Calculated properties

La10Sb3Se7 (C2/m) was studied in r²SCAN+rVV10, where its occupied Sb 5p band center relative to the Fermi level equals -2.58 eV, its Se 4p orbital occupancy per atom equals 4.5 and its occupied Se 4p band center relative to the Fermi level equals -4.34 eV.
Within r²SCAN+rVV10, La3Sb2Se (Fddd) is found to have an occupied Sb 5p band center relative to the Fermi level of -2.34 eV, a Se 4p orbital occupancy per atom of 4.6 and an occupied Se 4p band center relative to the Fermi level of -4.16 eV.
ScGeTe3 (P21/m) was studied in r²SCAN+rVV10, where its occupied Te 5s band center relative to the Fermi level equals -10.74 eV, its Te 5p orbital occupancy per atom equals 4.4 and its occupied Te 5p band center relative to the Fermi level equals -2.18 eV.
Y5PTe5 (C2/m) was studied in r²SCAN+rVV10, where its occupied Te 5p band center relative to the Fermi level equals -3.67 eV.
ordered Ba1.5Ca0.5LaTe3 (C2/m) was studied in r²SCAN+rVV10, where its occupied Te 5s band center relative to the Fermi level equals -11.89 eV, its Te 5p orbital occupancy per atom equals 5.0 and its occupied Te 5p band center relative to the Fermi level equals -3.59 eV.
In4AsSe3 (I4/mmm) was studied in r²SCAN+rVV10, where its occupied As 4p band center relative to the Fermi level equals -3.25 eV, its Se 4p orbital occupancy per atom equals 4.5 and its occupied Se 4p band center relative to the Fermi level equals -3.98 eV.
Ca2Sn2As3 (C2/m) was studied in r²SCAN+rVV10, where its occupied As 4p band center relative to the Fermi level equals -2.62 eV.
Within r²SCAN+rVV10, PaSe2S (P21/m) is found to have an occupied S 3p band center relative to the Fermi level of -4.05 eV.
Within r²SCAN+rVV10, Ba2In3Bi4 (Cmce) is found to have an occupied Bi 6s band center relative to the Fermi level of -11.02 eV, a Bi 6p orbital occupancy per atom of 3.7 and an occupied Bi 6p band center relative to the Fermi level of -2.63 eV.
Within DFT (r2SCAN), Ta2Nb4C3P3 (C2/c) is found to have an occupied P 3p band center relative to the Fermi level of -4.42 eV.
K8PbTe6 (I-42m) was studied in r²SCAN+rVV10, where its occupied Te 5s band center relative to the Fermi level equals -9.98 eV, its Te 5p orbital occupancy per atom equals 5.0 and its occupied Te 5p band center relative to the Fermi level equals -1.42 eV.
Ag2MgAlTe4 (I-4) was studied in r²SCAN+rVV10, where its occupied Te 5p band center relative to the Fermi level equals -2.19 eV.
Within r²SCAN+rVV10, Y6BiSb2Se3 (C2/m) is found to have an occupied Sb 5s band center relative to the Fermi level of -9.94 eV, a Sb 5p orbital occupancy per atom of 3.9, an occupied Sb 5p band center relative to the Fermi level of -2.99 eV, a Se 4p orbital occupancy per atom of 4.6 and an occupied Se 4p band center relative to the Fermi level of -5.10 eV.
Ca3Hf2TiAs6 (C2/m) was studied in DFT (r2SCAN), where its occupied As 4p band center relative to the Fermi level equals -2.59 eV.
Within r²SCAN+rVV10, La5InS4 (I4/m) is found to have an occupied In 5p band center relative to the Fermi level of -0.95 eV, a S 3p orbital occupancy per atom of 4.5 and an occupied S 3p band center relative to the Fermi level of -4.39 eV.
LaPdScTe3 (P21/m) was studied in r²SCAN+rVV10, where its occupied Sc 3d band center relative to the Fermi level equals -2.76 eV, its Te 5s orbital occupancy per atom equals 1.7, its occupied Te 5s band center relative to the Fermi level equals -11.61 eV, its Te 5p orbital occupancy per atom equals 4.5 and its occupied Te 5p band center relative to the Fermi level equals -3.27 eV.